formula; space group; case; functional; remark; result
amorphous SiO2 with an OH coverage of 4.1 nm⁻²; -; etch step (*O)2SiF2 + HF(g) + NH3(g) → (*O)SiF3 + *OH + NH3(g) (HF breaking the Si-O back bond, with NH3 as the proton's relay), site with one Si atom initially bonded to two F (1.58, 1.58 Å) and two O (1.59, 1.61 Å), 1.45 nm² surface cell; RPBE//r²SCAN+rVV10; "not checked against measurements; one patch of a glass that a learned potential made; one site of one small amorphous model; the product is barely a minimum; the reference surface relaxed to a lower form; the surface is metastable, as it has a lower form"; reaction energy (from the separated reactants to the adsorbed products, before desorption) -0.51 eV
dissociation of adsorbed H2O into OH* and H* on the Ru/Si-terminated (110) surface of CsCl-type RuSi at an O precoverage of 13.4 nm⁻²; -; in-plane cell area 0.97 nm²; optB88-vdW//rev-vdW-DF2; "the same calculation in rev-vdW-DF2 missed its lab check on clean surfaces' barriers; the surface itself rearranges; the layer has a lower arrangement that the search missed; the layer rearranges into a higher form than its reference, and a lower one may exist; may include a further rebuilding of the surface"; activation barrier from the adsorbed reactant 1.11 eV
ordered GeSe0.25S0.75; P-1; F_S center, ordered compound, not a random alloy, Wyckoff site 2i, 3 × Ge at d_avg = 2.44 Å; DD-RSH-CAM; -; "distance from the F atom to its nearest neighbour, Ge (charge +1) 1.99 Å; displacement of the F atom from the lattice site (charge +1) 0.64 Å; distance from the F atom to its nearest neighbour, Ge (charge -1) 1.81 Å; displacement of the F atom from the lattice site (charge -1) 1.04 Å"
monoclinic HfO2 (-111) surface after fluorination (18.3 × 10¹⁴ F atoms/cm²); -; "surface Hf atom (bonded to 4 O and 4 F; 2.4 Å below the adsorbate-free surface's top heavy atom; one of 3 alike) beside intact adsorbed Ta(NMe2)5, adsorbed at an areal density of 0.76/nm²"; r²SCAN on r²SCAN+rVV10 geometries; "the surface is metastable, as it has a lower form; a bond of the surface opens"; "Bader charge of Hf (ground state) 2.71 e; range of the initial-state Hf 4f7/2 shifts over the like atoms (highest less lowest) 0.21 eV"